Computed values

monoclinic Pb6 S1 Se1 Te4 (#12) by LDA (remark: doubtful) -> electron band mass 0.11 m_0
CrFeF6 (R-3) by HISS (remark: not the ground state) -> volume per atom 13.2 Å³ per atom
tetragonal In1 Nb1 Ti1 (#107) by HSE06 -> volume per atom 18.7 Å³ per atom
CsRbHgGeSe4 (I-4) by r2SCAN -> volume per atom 33.8 Å³ per atom